According to PBEsol, ZrZnAl2 in P4/mmm has a resistivity ρ at 300 K of 6.4 μΩ·cm.